Calculated properties

compound & system & method & remark & Sc-C separation at the saddle point for the dissociating bond [Å] & ν‡ (magnitude of the imaginary frequency, fixed slab) [1/cm] & Q_ads^TS (Bader, net) [e] & ZPE correction to Ea,fwd [eV] \\
\hline
reaction Sc(cyclo[CCHCHCHCH])(Me-amd)(Cp)* → Sc(Me-amd)(Cp)* + cyclo[CCHCHCHCH]* on Sc/Si-terminated ScSi(010) (axes c < a < b) & Me-amd: N,N'-dimethylacetamidinate & rev-vdW-DF2 & the saddle is mainly another motion than the bond's breaking & 2.50 & 46 & -1.42 & -0.05 \\